Computed values

We ran HSE06 at r2SCAN's lattice on interstitial Si in 3C-SiC (F-43m) (3C polytype, charge +4, Td symmetry, atom: the defect's Si, with 4 C and 6 Si as neighbours) and found that its highest local vibrational mode (LVM) frequency with only this atom allowed to move is 564 1/cm.
When a Ca atom occupying a Hf lattice site neighboring a S atom occupying an O lattice site in baddeleyite-type hafnium(IV) oxide (charge -1, spin 1/2, on the O site with 3 Hf at a mean 2.08 Å, about C1 symmetry, nucleus: S with 2 O at 2.35 to 2.57 Å, 3 Hf at 2.43 to 2.75 Å and 1 Ca at 2.90 Å, part of the defect and with the most spin) is calculated with PBEsol on HSE06 geometries (remark: this charge is never the stable one), the C_Q(³³S) is -27.8 MHz and the atomic spin population (Voronoi partitioning) is 0.526 electrons.
We ran r2SCAN on r2SCAN+rVV10 geometries on a Cl atom (in C3H9ClSbSiTe; bonded to Sb) of the adsorbed product of the step O-SbCl2* + Te(SiMe3)2 → O-SbCl(Te(SiMe3))* + SiMe3Cl (earlier: SbCl3 binds at O-H and loses Cl as HCl) on low-cristobalite SiO₂ (101) facet terminated by single silanols at 4.9/nm² (0.61 nm⁻² coverage) (remark: the product may have lower forms; less sure, as electrons probably drifted into a level that the hole pulls down) and found that its q_Bader(Cl) with the core hole (hole charge included) is 0.07 e and its core-hole-induced increase in the adsorbate's Bader electron count (overestimates CT) is 0.14.
We ran DFT (r2SCAN) on Hf at the Σ13 (510)[001] symmetric tilt grain boundary in bcc Mo (optimal segregation site, A = 0.76 nm² per solute atom) and found that its shortest Hf-Mo distance from the solute is 2.99 Å, its Bader charge of solute Hf is 1.35 e and its V_Vor(Hf solute) is 20.0 Å³.